Computed values

At the VASP (PBE, initial state) level, HO–Si(NH)–S–Si–OH dimers shows an O 1s BE shift of 0.23 eV, a left-atom Si 2p BE shift of 0.68 eV and a Si 2p binding energy shift of the right atom of 0.85 eV.